Relaxed structures from a DFT study of a free-standing (111) film of 6 cation layers cut from polar orthorhombic (Pca21) ZrO2; polar axis c, with 1 × (OH⁻ added on the positive face and H⁺ added on the negative face), doped with 1 La for Zr and 1 interstitial H per 46 Å² cell

They can include metastable forms, forms that only their symmetry keeps from distorting, and reference structures, such as a clean host or a free molecule. Many lattices were held, and may come from another functional. Learned potentials proposed many of the starting structures, and made any amorphous part.

A film (3 H, 1 La, 49 O and 23 Zr atoms), relaxed in r2SCAN+rVV10:
76
Lattice="7.1749 0 0 3.5716 6.3778 0 0 0 32.8" pbc="T T F"
H 5.7 5.324 6.989
O 5.699 4.569 7.588
O 0.74 0.321 8.069
O 8.756 5.709 8.076
O 3.667 2.507 8.244
Zr 3.633 4.88 8.736
Zr 5.271 1.268 8.988
Zr 1.846 1.705 9.007
O 6.916 2.578 9.004
Zr 7.219 4.636 9.108
O 3.37 0.277 9.646
O 9.136 3.729 9.771
O 5.046 4.665 10.107
O 9.948 6.369 10.262
O 4.658 2.035 10.931
O 1.597 1.411 11.027
O 7.267 4.608 11.306
Zr 3.495 0.426 11.795
Zr 5.376 3.678 11.91
Zr 8.864 3.36 11.962
Zr 7.197 0.201 12.082
O 3.357 4.47 12.229
O 6.989 2.271 12.607
O 5.492 5.765 12.773
O 5.169 0.151 12.897
O 2.872 1.985 13.147
O 8.22 4.046 13.927
O 5.187 3.423 14.012
O 7.262 0.252 14.339
Zr 7.059 2.44 14.749
Zr 5.259 5.361 14.945
Zr 8.966 5.697 14.855
Zr 3.586 2.234 15.041
O 3.383 0.105 15.086
O 3.38 4.287 15.584
O 5.459 1.411 15.714
O 1.58 2.149 15.849
O 6.453 4.012 16.128
O 4.64 6.055 16.913
O 8.763 5.452 16.966
O 3.653 2.264 17.306
Zr 3.447 4.454 17.713
Zr 1.783 1.342 17.845
Zr 5.254 1 17.887
O 6.952 2.117 18.036
Zr 7.166 4.259 18.009
O 6.954 6.301 18.556
O 9.023 3.441 18.681
O 5.153 4.154 18.797
O 10.033 6.035 19.091
O 4.672 1.664 19.857
O 1.591 1.114 19.959
O 7.212 4.277 20.3
Zr 3.473 0.1 20.698
Zr 5.338 3.354 20.749
Zr 8.819 3.006 20.912
O 3.353 4.134 20.985
Zr 10.638 6.274 20.986
O 6.902 1.942 21.508
O 5.381 5.497 21.663
O 8.707 6.114 21.813
O 2.97 1.684 22.045
O 5.182 3.188 22.859
O 8.347 3.501 22.91
O 0.1 0.107 23.422
Zr 6.912 2.143 23.636
Zr 5.126 5.084 23.741
Zr 3.453 2.107 23.95
La 8.751 5.381 24.213
O 2.983 0.04 24.258
O 5.229 1.406 24.689
O 3.585 4.084 24.713
O 1.495 2.065 25.034
O 6.586 3.905 24.994
H 1.538 1.264 25.567
H 6.23 3.542 25.811

A film (3 H, 1 La, 49 O and 23 Zr atoms), relaxed in r2SCAN+rVV10:
76
Lattice="7.1749 0 0 3.5716 6.3778 0 0 0 33" pbc="T T F"
H 5.712 5.336 7.019
O 5.71 4.583 7.62
O 0.751 0.335 8.101
O 8.768 5.722 8.106
O 3.678 2.523 8.276
Zr 3.644 4.893 8.765
Zr 5.283 1.282 9.019
Zr 1.857 1.719 9.039
O 6.926 2.592 9.039
Zr 7.232 4.651 9.138
O 3.381 0.291 9.675
O 9.148 3.742 9.801
O 5.055 4.681 10.138
O 6.384 0.003 10.292
O 4.667 2.049 10.959
O 1.607 1.423 11.056
O 7.278 4.622 11.334
Zr 3.505 0.438 11.825
Zr 5.389 3.692 11.936
Zr 8.874 3.374 11.991
Zr 7.209 0.212 12.109
O 3.366 4.483 12.26
O 6.998 2.284 12.63
O 5.504 5.775 12.802
O 5.178 0.166 12.926
O 2.879 1.997 13.174
O 5.196 3.431 14.037
O 8.22 4.061 13.952
O 7.274 0.266 14.362
Zr 7.063 2.451 14.771
Zr 8.977 5.707 14.88
Zr 5.269 5.371 14.973
O 3.388 0.119 15.118
Zr 3.603 2.247 15.063
O 3.386 4.298 15.601
O 5.47 1.414 15.738
O 1.589 2.166 15.867
O 6.452 4.022 16.159
O 4.634 6.067 16.931
O 8.761 5.447 16.985
O 3.668 2.282 17.319
Zr 3.453 4.464 17.735
Zr 1.794 1.361 17.837
Zr 5.262 1.005 17.91
Zr 7.18 4.263 18.043
O 6.957 2.13 18.052
O 6.948 6.32 18.56
O 9.043 3.432 18.717
O 5.158 4.173 18.837
O 10.013 6.033 19.097
O 1.567 1.107 19.945
O 4.669 1.682 19.883
O 7.246 4.299 20.32
Zr 3.454 0.133 20.695
Zr 5.362 3.377 20.784
Zr 8.842 3.005 20.962
O 3.349 4.161 21.043
Zr 3.571 6.318 20.958
O 6.906 2.003 21.517
O 5.417 5.462 21.63
O 8.734 6.104 21.805
O 2.869 1.629 22.035
O 5.174 3.216 22.925
O 8.377 3.533 23.105
O 0.128 0.106 23.162
Zr 6.852 2.133 23.692
Zr 5.138 5.083 23.762
Zr 8.939 5.529 23.756
La 3.322 2.108 24.243
O 6.883 5.953 24.17
O 5.405 1.015 24.635
O 3.315 4.503 24.687
O 1.125 1.683 25.248
O 6.059 3.614 25.161
H 6.632 3.928 25.863
H 0.711 1.219 25.981

A film (3 H, 1 La, 49 O and 23 Zr atoms), relaxed in r2SCAN+rVV10:
76
Lattice="7.1749 0 0 3.5716 6.3778 0 0 0 32.8" pbc="T T F"
H 5.654 5.344 7.008
O 5.652 4.588 7.607
O 0.694 0.34 8.087
O 8.708 5.728 8.095
O 3.62 2.528 8.263
Zr 3.587 4.899 8.753
Zr 5.223 1.287 9.006
Zr 1.798 1.725 9.027
O 6.868 2.596 9.023
Zr 7.172 4.654 9.128
O 3.322 0.296 9.664
O 9.089 3.748 9.79
O 4.997 4.684 10.126
O 6.328 0.01 10.28
O 4.61 2.054 10.95
O 1.548 1.429 11.045
O 7.219 4.627 11.325
Zr 3.445 0.444 11.813
Zr 5.328 3.697 11.929
Zr 8.815 3.378 11.98
Zr 7.147 0.218 12.1
O 3.308 4.488 12.248
O 6.941 2.289 12.624
O 5.443 5.783 12.791
O 5.119 0.17 12.915
O 2.822 2.002 13.165
O 8.169 4.064 13.945
O 5.137 3.439 14.028
O 7.213 0.27 14.355
Zr 7.009 2.455 14.765
Zr 8.917 5.714 14.872
Zr 5.209 5.378 14.961
O 3.333 0.122 15.104
Zr 3.537 2.251 15.058
O 3.33 4.304 15.598
O 5.41 1.427 15.731
O 1.53 2.166 15.865
O 6.401 4.028 16.144
O 4.591 6.071 16.927
O 8.712 5.468 16.981
O 3.604 2.281 17.318
Zr 3.398 4.471 17.727
Zr 5.203 1.018 17.905
Zr 1.734 1.358 17.858
Zr 7.116 4.277 18.023
O 6.902 2.135 18.055
O 6.906 6.318 18.572
O 8.976 3.455 18.694
O 5.102 4.172 18.814
O 9.984 6.051 19.103
O 4.609 1.689 19.871
O 1.544 1.124 19.974
O 7.166 4.296 20.302
Zr 3.428 0.116 20.717
Zr 5.296 3.37 20.765
Zr 8.77 3.027 20.917
O 3.307 4.15 21.007
Zr 10.614 6.287 20.992
O 6.852 1.951 21.51
O 5.346 5.496 21.677
O 8.674 6.15 21.813
O 2.902 1.709 22.069
O 5.144 3.192 22.886
O 8.237 3.556 22.885
O 0.08 0.106 23.405
Zr 6.887 2.144 23.641
Zr 5.1 5.089 23.765
Zr 3.437 2.086 23.971
O 2.995 0.01 24.182
La 8.739 5.405 24.178
O 5.213 1.407 24.705
O 3.538 4.063 24.742
O 1.473 1.992 25.043
O 6.566 3.872 25.06
H 8.536 2.66 25.725
H 6.065 3.493 25.792

A film (3 H, 1 La, 49 O and 23 Zr atoms), relaxed in r2SCAN+rVV10:
76
Lattice="7.1749 0 0 3.5716 6.3778 0 0 0 33.1" pbc="T T F"
H 5.68 5.274 6.986
O 5.675 4.521 7.589
O 0.719 0.272 8.076
O 8.733 5.658 8.069
O 3.649 2.463 8.245
Zr 3.613 4.828 8.731
Zr 5.249 1.222 8.98
Zr 1.826 1.659 9.012
O 6.895 2.531 9
Zr 7.201 4.59 9.106
O 3.354 0.231 9.644
O 9.118 3.683 9.772
O 5.02 4.616 10.108
O 9.914 6.309 10.252
O 4.65 1.987 10.927
O 1.583 1.37 11.025
O 7.246 4.558 11.299
Zr 3.487 0.386 11.802
Zr 5.359 3.633 11.909
Zr 8.844 3.321 11.964
Zr 7.17 0.135 12.056
O 3.344 4.412 12.227
O 6.969 2.21 12.567
O 5.469 5.727 12.749
O 5.145 0.096 12.918
O 2.873 1.944 13.149
O 8.128 4.026 13.923
O 5.2 3.38 14.041
O 7.23 0.188 14.295
Zr 7.074 2.327 14.669
Zr 5.199 5.327 14.91
Zr 8.939 5.636 14.914
Zr 3.561 2.184 15.07
O 3.36 0.016 15.154
O 3.271 4.219 15.522
O 1.572 2.073 15.721
O 5.492 1.371 15.766
O 6.436 3.929 16.236
H 5.834 3.249 16.59
O 4.585 5.839 16.801
O 8.729 5.428 17.086
O 3.784 2.402 17.352
Zr 3.448 4.458 17.821
La 1.662 1.26 17.998
Zr 5.22 1.015 18.069
O 6.726 2.342 18.211
Zr 7.213 4.343 18.32
O 9.034 3.573 18.945
O 7.102 6.333 18.858
O 5.129 4.356 19.031
O 10.214 6.204 19.159
O 4.666 1.764 20.064
O 1.648 1.202 20.344
O 7.211 4.341 20.509
Zr 3.478 0.203 20.962
Zr 5.345 3.423 21.01
Zr 0.039 0.007 21.154
Zr 8.832 3.135 21.179
O 3.366 4.251 21.217
O 6.925 2.024 21.763
O 5.444 5.539 21.882
O 8.784 6.183 21.956
O 3.014 1.805 22.336
O 5.205 3.275 23.137
O 8.222 3.788 23.098
O 0.097 0.066 23.446
Zr 8.949 5.557 23.922
Zr 7.039 2.172 23.96
Zr 5.186 5.103 23.984
Zr 3.457 2.086 24.243
O 6.922 6.136 24.25
O 5.322 1.183 24.73
O 3.302 4.232 24.716
O 1.583 1.83 24.947
O 6.294 3.725 25.342
H 6.792 4.003 26.114

A film (3 H, 1 La, 49 O and 23 Zr atoms), relaxed in r2SCAN+rVV10:
76
Lattice="7.1749 0 0 3.5716 6.3778 0 0 0 33.1" pbc="T T F"
H 5.673 5.267 7.002
O 5.693 4.489 7.573
O 0.78 0.248 8.069
O 8.779 5.654 8.061
O 3.681 2.437 8.238
Zr 3.651 4.812 8.743
Zr 5.281 1.208 8.984
Zr 1.868 1.633 9.01
O 6.926 2.502 8.982
Zr 7.233 4.557 9.057
O 3.379 0.19 9.597
O 9.139 3.667 9.733
O 5.028 4.597 10.139
O 9.96 6.315 10.258
O 4.58 1.995 10.933
O 1.647 1.344 11.051
O 7.266 4.53 11.238
Zr 3.545 0.286 11.716
Zr 8.825 3.306 11.922
Zr 5.38 3.599 11.961
Zr 7.195 0.12 12.1
O 3.353 4.356 12.301
O 6.908 2.169 12.511
O 5.186 0.071 12.785
O 5.555 5.699 12.815
O 2.847 1.893 13.272
H 2.251 1.205 13.619
O 8.113 3.848 13.776
O 5.187 3.36 14.113
O 0.261 0.365 14.371
Zr 7.084 2.412 14.829
La 8.893 5.562 15.016
Zr 5.272 5.348 15.108
O 3.206 0.297 15.259
Zr 3.688 2.293 15.342
O 3.59 4.284 15.89
O 5.516 1.507 15.965
O 1.603 2.345 16.03
O 6.656 4.142 16.195
O 4.688 6.132 17.082
O 8.839 5.504 17.343
O 3.689 2.292 17.527
Zr 1.813 1.406 18.019
Zr 3.523 4.527 18.003
Zr 5.323 1.061 18.136
O 7.013 2.208 18.231
Zr 7.247 4.317 18.195
O 6.984 6.373 18.773
O 9.096 3.489 18.923
O 5.245 4.197 19.001
O 10.182 6.149 19.317
O 4.746 1.735 20.097
O 1.678 1.198 20.172
O 7.295 4.363 20.477
Zr 3.52 0.177 20.879
Zr 5.448 3.418 21.016
Zr 8.891 3.123 21.129
Zr 0.087 0.009 21.195
O 3.445 4.207 21.19
O 7.016 2.021 21.753
O 5.499 5.534 21.856
O 8.819 6.178 21.963
O 2.984 1.749 22.291
O 5.251 3.248 23.116
O 8.264 3.78 23.081
O 0.147 0.051 23.458
Zr 8.977 5.542 23.91
Zr 7.097 2.164 23.962
Zr 5.227 5.075 23.975
Zr 3.488 2.059 24.194
O 6.95 6.123 24.264
O 5.356 1.179 24.702
O 3.352 4.204 24.685
O 1.631 1.831 24.948
O 6.339 3.709 25.334
H 6.839 4.004 26.098

A film (3 H, 1 La, 49 O and 23 Zr atoms), relaxed in r2SCAN+rVV10:
76
Lattice="7.1749 0 0 3.5716 6.3778 0 0 0 33.1" pbc="T T F"
H 5.684 5.299 6.99
O 5.694 4.544 7.589
O 0.683 0.264 8.084
O 8.755 5.628 8.075
O 3.682 2.478 8.248
Zr 3.628 4.798 8.741
Zr 5.295 1.211 8.984
Zr 1.831 1.653 8.978
O 6.919 2.542 8.959
Zr 7.217 4.593 9.1
O 3.373 0.241 9.615
O 9.14 3.666 9.786
O 5.046 4.617 10.114
O 9.894 6.281 10.287
O 1.521 1.335 10.947
O 4.725 1.983 10.925
O 7.264 4.567 11.321
Zr 3.515 0.38 11.761
Zr 8.865 3.293 11.932
Zr 5.38 3.67 11.93
Zr 7.179 0.167 12.08
O 3.369 4.42 12.276
O 7.008 2.26 12.616
O 5.469 5.768 12.76
O 2.84 1.892 12.941
O 5.151 0.109 12.991
O 5.365 3.546 14.086
O 8.421 3.907 14.082
O 7.288 0.309 14.358
Zr 7.069 2.405 14.766
Zr 5.207 5.43 15.01
Zr 8.977 5.704 14.983
La 3.46 2.306 15.054
O 6.981 6.263 15.19
O 3.409 4.51 15.791
O 5.589 1.382 15.956
O 1.348 2.194 16.156
O 6.288 3.953 16.39
H 5.734 3.189 16.63
O 4.719 6.109 17.127
O 8.679 5.433 17.165
O 3.642 2.344 17.566
Zr 3.459 4.549 17.933
Zr 5.219 1.026 18.103
Zr 1.734 1.422 18.057
Zr 7.2 4.335 18.339
O 6.884 2.222 18.355
O 3.384 0 18.809
O 9.029 3.516 18.96
O 5.132 4.245 19.063
O 10.029 6.101 19.281
O 4.649 1.732 20.125
O 1.582 1.179 20.195
O 7.21 4.366 20.512
Zr 3.436 0.19 20.925
Zr 5.336 3.404 21.024
Zr 8.804 3.109 21.164
Zr 10.732 6.37 21.184
O 3.339 4.214 21.251
O 6.927 2.009 21.768
O 5.402 5.535 21.872
O 8.73 6.18 21.983
O 2.893 1.751 22.318
O 5.159 3.238 23.133
O 8.168 3.776 23.099
O 0.053 0.046 23.463
Zr 8.893 5.536 23.928
Zr 7.003 2.155 23.972
Zr 5.137 5.073 23.98
Zr 3.403 2.055 24.226
O 6.862 6.12 24.27
O 5.269 1.169 24.729
O 3.262 4.2 24.705
O 1.541 1.825 24.961
O 6.247 3.706 25.344
H 6.746 4 26.11

A film (3 H, 1 La, 49 O and 23 Zr atoms), relaxed in r2SCAN+rVV10:
76
Lattice="7.1749 0 0 3.5716 6.3778 0 0 0 33.4" pbc="T T F"
H 6.589 4.65 6.993
O 6.102 4.725 7.819
H 5.17 5.94 7.968
O 0.898 0.131 8.433
O 8.827 5.474 8.497
O 3.341 2.716 8.58
O 7.267 2.608 9.134
La 5.302 1.44 9.211
Zr 3.426 4.761 9.346
Zr 1.857 1.721 9.538
Zr 7.282 4.618 9.6
O 3.331 0.254 10.111
O 5.187 4.292 10.316
O 9.154 3.736 10.465
O 10.164 6.335 10.702
O 4.613 2.024 11.542
O 1.596 1.447 11.574
O 7.238 4.618 11.83
Zr 3.488 0.438 12.285
Zr 5.368 3.691 12.399
Zr 7.178 0.233 12.603
Zr 8.859 3.369 12.558
O 3.387 4.481 12.697
O 6.961 2.29 13.14
O 5.456 5.783 13.254
O 5.166 0.106 13.396
O 2.837 1.988 13.708
O 5.168 3.434 14.529
O 8.204 4.055 14.486
O 7.247 0.266 14.87
Zr 7.029 2.451 15.286
Zr 8.95 5.719 15.391
Zr 5.239 5.368 15.458
O 3.364 0.109 15.603
Zr 3.568 2.25 15.574
O 3.36 4.302 16.111
O 5.437 1.416 16.245
O 1.556 2.164 16.386
O 6.414 4.017 16.66
O 4.63 6.061 17.436
O 8.733 5.462 17.498
O 3.634 2.274 17.836
Zr 3.434 4.467 18.249
Zr 5.233 1.009 18.43
Zr 1.761 1.359 18.356
Zr 7.138 4.266 18.539
O 6.931 2.127 18.565
O 6.926 6.317 19.085
O 9.002 3.449 19.213
O 5.127 4.158 19.345
O 10.02 6.046 19.607
O 4.645 1.673 20.408
O 1.579 1.127 20.485
O 7.194 4.296 20.801
Zr 3.425 0.113 21.204
Zr 5.336 3.352 21.326
Zr 8.787 3.058 21.446
O 3.331 4.145 21.527
Zr 3.545 6.31 21.484
O 6.914 1.947 22.06
O 5.392 5.471 22.163
O 8.716 6.115 22.277
O 2.887 1.684 22.602
O 5.15 3.18 23.428
O 8.164 3.709 23.39
O 3.612 6.359 23.76
Zr 8.879 5.472 24.224
Zr 6.993 2.092 24.266
Zr 5.124 5.01 24.278
Zr 3.389 1.991 24.507
O 6.85 6.055 24.562
O 5.255 1.107 25.017
O 3.25 4.136 25
O 1.529 1.758 25.252
O 6.241 3.643 25.638
H 6.736 3.932 26.407

A film (3 H, 1 La, 49 O and 23 Zr atoms), relaxed in r2SCAN+rVV10:
76
Lattice="7.1749 0 0 3.5716 6.3778 0 0 0 33.2" pbc="T T F"
H 6.236 3.898 7.011
H 5.421 6.307 7.386
O 5.998 4.598 7.626
O 1.16 0.462 7.829
O 8.629 5.849 8.347
O 3.573 2.334 8.464
La 3.588 4.766 8.715
O 6.941 2.454 9.056
Zr 5.194 1.268 9.332
Zr 1.825 1.695 9.338
Zr 7.188 4.591 9.404
O 3.32 0.235 10.028
O 9.005 3.674 10.036
O 5.242 4.482 10.26
O 6.564 0.124 10.449
O 4.631 2.016 11.256
O 1.602 1.442 11.384
O 7.292 4.622 11.674
Zr 3.467 0.422 12.142
Zr 5.381 3.704 12.173
Zr 8.856 3.368 12.289
Zr 7.173 0.23 12.354
O 3.365 4.482 12.385
O 6.959 2.291 12.917
O 5.443 5.769 13.052
O 5.187 0.136 13.181
O 2.869 2.011 13.48
O 5.168 3.45 14.315
O 8.247 4.046 14.252
O 7.254 0.266 14.65
Zr 7.044 2.456 15.053
Zr 8.961 5.719 15.171
Zr 5.244 5.374 15.25
O 3.378 0.114 15.356
Zr 3.582 2.263 15.357
O 3.371 4.308 15.906
O 5.447 1.427 16.025
O 1.568 2.157 16.161
O 6.444 4.026 16.433
O 4.648 6.064 17.224
O 8.745 5.475 17.279
O 3.643 2.279 17.619
Zr 3.443 4.476 18.039
Zr 1.771 1.368 18.137
Zr 5.244 1.019 18.209
O 6.943 2.135 18.345
Zr 7.149 4.274 18.318
O 6.938 6.324 18.868
O 9.011 3.458 18.994
O 5.141 4.162 19.125
O 10.032 6.056 19.39
O 4.657 1.682 20.19
O 1.591 1.137 20.268
O 7.206 4.304 20.584
Zr 3.437 0.122 20.985
Zr 5.349 3.36 21.108
Zr 8.798 3.066 21.231
O 3.343 4.154 21.306
Zr 3.558 6.32 21.265
O 6.925 1.956 21.842
O 5.403 5.48 21.945
O 8.727 6.123 22.058
O 2.899 1.693 22.387
O 5.162 3.189 23.21
O 8.175 3.717 23.173
O 3.623 6.368 23.541
Zr 8.889 5.481 24.003
Zr 7.003 2.1 24.051
Zr 5.135 5.02 24.062
Zr 3.4 2 24.292
O 6.861 6.063 24.347
O 5.266 1.116 24.801
O 3.261 4.145 24.78
O 1.54 1.766 25.036
O 6.251 3.652 25.421
H 6.747 3.943 26.189
